Simulation summary

We ran r²SCAN on one additional In atom in an amorphous SiOₓ network with x = 1.75 (charge +3, Fermi level at mid-gap, mean over cells' lowest sites) (remark: not checked against measurements; the glass is a bond-switching model) and found that its solution energy (against bulk In) is 5.91 eV and its solution energy (against a free In atom) is 3.51 eV.

When an additional La atom in porous low-k organosilicate (SiCOH) containing two CH3 groups for every three Si (charge +2, Fermi level at mid-gap, mean over cells' lowest sites) is calculated with r²SCAN (remark: not checked against measurements; the glass is a bond-switching model), the solution energy (against bulk La) is 0.85 eV and the solution energy (against a free La atom) is -3.07 eV.

When Au interstitial in hydrogenated amorphous silicon carbonitride (a-SiCN:H, 39 at.% H) (charge +1, Fermi level at mid-gap, mean over cells' lowest sites) is calculated with HSE06 on r2SCAN geometries (remark: not checked against measurements; the glass is a bond-switching model), the solution energy (against a free Au atom) is -0.77 eV.

We ran RPBE on r2SCAN geometries on Ca on Ru's site in RuAl in Pm-3m (rich limits set by the pure elements or spontaneous vacancies, ignoring other compounds) (remark: not checked against measurements) and found that its solution energy (Ru-rich, Ca from bulk Ca) is 2.42 eV and its solution energy (Al-rich, Ca from bulk Ca) is 1.15 eV.

When Sb at the Si position in TiSi$_2$ (titanium disilicide) in Cmcm, #63 (the lowest of the inequivalent sites, rich limits set by the pure elements or spontaneous vacancies, ignoring other compounds) is calculated with PBEsol on r2SCAN geometries (remark: not checked against measurements), the solution energy (Ti-rich, Sb from bulk Sb) is 0.69 eV and the solution energy (Si-rich, Sb from bulk Sb) is 1.70 eV.

When Os on Hf's site in HfB2 in P6/mmm is calculated with r²SCAN (remark: not checked against measurements; may not be converged with the cell's size), the solution energy (against bulk Os and bulk Hf) is 5.50 eV.

When one Ge interstitial in carbon-doped oxide (SiCOH) with one in four bridges being CH$_2$ (charge +2, Fermi level at mid-gap, mean over cells' lowest sites) is calculated with DD-PBE0 on r2SCAN geometries (remark: not checked against measurements; the glass is a bond-switching model), the solution energy (against a free Ge atom) is 0.89 eV.

When Li at the Mo position in MoC (molybdenum monocarbide) in P$\bar{6}$m2, #187 (rich limits set by the pure elements or spontaneous vacancies, ignoring other compounds) is calculated with r²SCAN (remark: not checked against measurements), the solution energy (Mo-rich, Li from bulk Li) is 3.76 eV and the solution energy (C-rich, Li from bulk Li) is 3.33 eV.

We ran RPBE on r2SCAN geometries on Os on Al's site in NbAl3 in I4/mmm (the lowest of the inequivalent sites, rich limits set by the pure elements or spontaneous vacancies, ignoring other compounds) (remark: not checked against measurements) and found that its solution energy (Nb-rich, Os from bulk Os) is 0.91 eV and its solution energy (Al-rich, Os from bulk Os) is 1.47 eV.

We ran rev-vdW-DF2 on r2SCAN+rVV10 geometries on one N2 molecule in amorphous phase of InGaZnO$_4$ (at one cell's lowest site, centred 2.12 Å from the nearest atom of the undisturbed glass, closest contact N to Zn 2.06 Å) (remark: not checked against measurements; a learned potential made the glass; bonds of the glass change) and found that its solution energy (from the free gas, negative if bound) is 1.29 eV.

We ran r²SCAN on Ga on Mo's site in Mo2C in Pbcn (rich limits set by the pure elements or spontaneous vacancies, ignoring other compounds) (remark: not checked against measurements) and found that its solution energy (Mo-rich, Ga from bulk Ga) is 1.74 eV and its solution energy (C-rich, Ga from bulk Ga) is 1.48 eV.

When Ca interstitial in hydrogenated amorphous silicon carbonitride (a-SiCN:H, 21 at.% H) (charge +2, Fermi level at mid-gap, mean over cells' lowest sites) is calculated with r²SCAN (remark: not checked against measurements; the glass is a bond-switching model; the guest binds to a flaw of the glass in some cells; the glass settled further in some cells), the solution energy (against bulk Ca) is -1.86 eV and the solution energy (against a free Ca atom) is -3.96 eV.

When vanadium at the Al position in NiAl (nickel monoaluminide) in Pm$\bar{3}$m, #221 is calculated with r²SCAN (remark: not checked against measurements), the solution energy (against bulk V and bulk Al) is 1.30 eV.

We ran r²SCAN on Al at the Si position in Ni$_3$Si (trinickel silicide) in Pm$\bar{3}$m, #221 (remark: not checked against measurements) and found that its solution energy (against bulk Al and bulk Si) is 0.05 eV.

When Cl bound to the Nb vacancy in Nb$_4$N$_3$ in I4/mmm, #139 (the lowest of the inequivalent Nb sites, Cl next to 5 Nb and 8 N, including the vacancy's formation, Cl taken from Cl2 gas, removed Nb referred to the pure element) is calculated with PBEsol on rescaled r2SCAN geometries (remark: not checked against measurements), the solution energy (without zero-point energy) is 1.87 eV and the solution energy (with zero-point energy from r2SCAN) is 1.91 eV.

When N in an interstitial position in Ta (tantalum) in Im$\bar{3}$m, #229 (most stable site, N next to 6 Ta, N taken from N2 gas) is calculated with RPBE on rescaled r2SCAN geometries (remark: the same calculation in r2SCAN missed its lab check on heats of solution), the solution energy (without zero-point energy) is -2.18 eV and the solution energy (with zero-point energy from r2SCAN) is -2.15 eV.

When Os on Si's site in Ti5Si3 in P63/mcm is calculated with RPBE on r2SCAN geometries (remark: not checked against measurements), the solution energy (against bulk Os and bulk Si) is 1.72 eV.

When Cu at the Si position in RuSi (ruthenium monosilicide) in Pm$\bar{3}$m, #221 is calculated with optB86b-vdW on r2SCAN geometries (remark: not checked against measurements; may not be converged with the cell's size), the solution energy (against bulk Cu and bulk Si) is 0.71 eV.

We ran PBEsol on rescaled r2SCAN geometries on P bound to the Rh vacancy in RhSi (rhodium silicide) in Pnma, #62 (P next to 5 Rh and 3 Si, one Si atom moved from its own site to a site of Rh, including the vacancy's formation, P taken from PH3 with release of H2, removed Rh referred to the pure element) (remark: not checked against measurements) and found that its solution energy (without zero-point energy) is 2.80 eV and its solution energy (with zero-point energy from r2SCAN) is 2.63 eV.

We ran r²SCAN on interstitial Cl in W2C in P-31m (most stable site, Cl next to 8 C and 6 W, Cl taken from HCl with release of H2) (remark: not checked against measurements) and found that its solution energy (without zero-point energy) is 6.25 eV and its solution energy (with zero-point energy) is 6.25 eV.

We ran r2SCAN on r2SCAN+rVV10 geometries on one H2O molecule in borosilicate glass with four B to 15 Si (modelled as Si30B8O72) (at one cell's lowest site, centred 2.06 Å from the nearest atom of the undisturbed glass, closest contact O to B 1.70 Å) (remark: not checked against measurements; the glass is a bond-switching model) and found that its solution energy (from the free gas, negative if bound) is -0.41 eV.

When Zr on Al's site in IrAl in Pm-3m is calculated with r²SCAN (remark: not checked against measurements; the ideal crystal is unstable in this method; a structure wasn't relaxed in its final electronic state), the solution energy (against bulk Zr and bulk Al) is 1.11 eV.

We ran PBEsol on r2SCAN geometries on interstitial In in amorphous HfO$_2$ (charge +3, Fermi level at mid-gap, mean over cells' lowest sites) (remark: not checked against measurements; a learned potential made the glass; the glass settled further in some cells) and found that its solution energy (against bulk In) is 0.61 eV and its solution energy (against a free In atom) is -2.11 eV.

When La at the Si position in ZrSi$_2$ (zirconium disilicide) in Cmcm, #63 (the lowest of the inequivalent sites) is calculated with PBEsol on r2SCAN geometries (remark: not checked against measurements), the solution energy (against bulk La and bulk Si) is 3.58 eV.